With HSE12, we obtain for Ta6CoC3S6 (No. 12) a largest on-site spin moment of 1.910 Bohr magnetons.

With SevenNet-l3i5 (machine-learned potential), we obtain for CsPb2F5 (No. 139) a formation energy per atom of -2.49 eV atom⁻¹.

Calculations on a (100)-oriented surface of Ti2In5 (No. 127) (14.9 Å film) with HSE06 yield a work function φ of 3.90 eV.

With r²SCAN+D3(BJ)-ATM+SOC, we obtain for La3RhAl3Ge2 (No. 189) a DOS near E_F (about ±0.2 eV) of 0.330 states/eV per atom.

Calculations on a Sb-on-Nb substitution (SbNb) in cubic niobium carbide (1 in 16) with r²SCAN yield a DOS near E_F (about ±0.4 eV) of 0.339 states/eV per atom.

With HSEsol, we obtain for a (110)-oriented surface of Zr4NbPd3 (No. 123) (7.2 Å film) (remark: doubtful: it includes the strain energy of another functional's geometry) a γ_surf of 1.87 J/m².

Calculations on a (110)-oriented surface of MnRhPtAl (No. 216) (6.4 Å film) with HLE17 yield a magnetic moment of 1.20 μB per atom.

Calculations on a neutral Zr-on-Zn antisite defect (ZrZn) (site 1 of 4) in HfZr3Zn8 (No. 156) (36-atom cell, from the pure elements) with GGA-PBEsol yield an E_form of 0.65 eV.

With GGA-PBEsol, we obtain for a (100)-oriented surface of Sn3Ge4 (No. 12) (14.1 Å film, hydrogen-capped) a work function φ of 4.31 eV.

Calculations on a (110)-oriented surface of Au4Ag5 (No. 139) (18.3 Å film) with r²SCAN yield a DOS near E_F (about ±0.2 eV) of 0.245 states/eV per atom.

Calculations on a (110)-oriented surface of MoCo3Al2 (No. 123) (3.9 Å film) with r²SCAN yield a DOS near E_F (about ±0.2 eV) of 0.743 states/eV per atom and a spin polarization P close to the Fermi level of -46.13 %.

Calculations on a neutral Mo vacancy in WMo2CrN4 (P-6m2) (32-atom cell) with r²SCAN+SOC yield a DOS near E_F (about ±0.4 eV) of 0.504 states/eV per atom.